DFT results

With r2SCAN+rVV10, we obtain for C20H17NO8S2 (space group P1, triclinic) a Pugh's ductility index (B/G) of 3.11, a compressional wave velocity of 3.17 km s⁻¹, a transverse wave speed cT of 1.50 km s⁻¹, a Debye velocity of 1.69 km s⁻¹, a θ_Debye of 231 K and a theoretical minimum κL of 0.72 W/m·K.
With DFT-r2SCAN, we obtain for Li3RhF6 (space group R-3, rhombohedral) a Pugh's ductility index (B/G) of 2.60, a compressional wave velocity of 4.79 km s⁻¹, a transverse wave speed cT of 2.41 km s⁻¹, a Debye velocity of 2.71 km s⁻¹, a θ_Debye of 368 K and a theoretical minimum κL of 1.1 W/m·K.
Calculations on NiScF6 (space group R-3, rhombohedral) with r2SCAN+U yield a Pugh's ductility index (B/G) of 0.71, a compressional wave velocity of 4.46 km s⁻¹, a transverse wave speed cT of 3.12 km s⁻¹, a Debye velocity of 3.39 km s⁻¹, a θ_Debye of 429 K and a theoretical minimum κL of 1.1 W/m·K.
With DFT-r2SCAN, we obtain for Ta3GaC2 (space group P6_3/mmc, hexagonal) (remark: metallic, and in good metals electrons carry most of the heat) a Pugh's ductility index (B/G) of 1.52, a compressional wave velocity of 5.83 km s⁻¹, a transverse wave speed cT of 3.45 km s⁻¹, a Debye velocity of 3.82 km s⁻¹, a θ_Debye of 483 K and a theoretical minimum κL of 1.3 W/m·K.
Calculations on Ce2Si7 (space group Cmmm, orthorhombic) with DFT-r2SCAN (remark: metallic, and in good metals electrons carry most of the heat) yield a Pugh's ductility index (B/G) of 1.55, a compressional wave velocity of 6.02 km s⁻¹, a transverse wave speed cT of 3.54 km s⁻¹, a Debye velocity of 3.92 km s⁻¹, a θ_Debye of 452 K and a theoretical minimum κL of 1.1 W/m·K.
Calculations on LaPdAu11 (space group C2/m, monoclinic) with DFT-r2SCAN (remark: metallic, and in good metals electrons carry most of the heat) yield a Pugh's ductility index (B/G) of 5.31, a compressional wave velocity of 3.18 km s⁻¹, a transverse wave speed cT of 1.23 km s⁻¹, a Debye velocity of 1.40 km s⁻¹, a θ_Debye of 156 K and a theoretical minimum κL of 0.44 W/m·K.
With DFT-r2SCAN, we obtain for La4AgAuN (space group Cmcm, orthorhombic) (remark: metallic, and in good metals electrons carry most of the heat) a Pugh's ductility index (B/G) of 3.25, a compressional wave velocity of 3.46 km s⁻¹, a transverse wave speed cT of 1.61 km s⁻¹, a Debye velocity of 1.82 km s⁻¹, a θ_Debye of 179 K and a theoretical minimum κL of 0.41 W/m·K.
With DFT-r2SCAN, we obtain for cristobalite-type phosphoryl nitride (space group I2_12_12_1, orthorhombic) a Pugh's ductility index (B/G) of 0.97, a compressional wave velocity of 7.12 km s⁻¹, a transverse wave speed cT of 4.69 km s⁻¹, a Debye velocity of 5.14 km s⁻¹, a θ_Debye of 660 K and a theoretical minimum κL of 1.7 W/m·K.